At the HSE06+BSE level, indium fluoride (In2F3) [C2/m] (+0.75% biaxial strain in the (001) plane) shows an electron–hole binding energy of the lowest direct excitonic state of 0.541 eV and an energy of the first bright exciton of 2.380 eV.
According to HSE06+BSE, ordered Hf0.5Zr0.5S3 [Pm] has an electron–hole binding energy of the lowest direct excitonic state of 0.312 eV.